First-principles data

With DFT (r2SCAN), we obtain for CsGaO₂ (space group I4̄2d) an average volume per atom of 17.9 Å³ per atom.